First-principles data

SnSi2O6 [C222], under an applied pressure of 5 GPa; GGA-PBEsol (remark: doubtful); hole conductivity effective mass (directional harmonic mean) 1.672 m_e
Sc2Ge2O7 [C2/m], under an applied pressure of 9 GPa; r²SCAN (remark: doubtful); hole conductivity effective mass (directional harmonic mean) 2.298 m_e
C5H5FBrN [P21/m], at 1.5 GPa; r2SCAN+D3(BJ) (remark: doubtful); hole conductivity effective mass (directional harmonic mean) 1.941 m_e
BaCa3Se4 [Cmmm]; mBJ; hole conductivity effective mass (directional harmonic mean) 0.592 m_e